Computed values

r²SCAN+U predicts that nickel tungsten oxide (space group P2/c, no. 13) (element: H) has a calculated energy gap Eg of the hydrogen-filled host of 2.29 eV.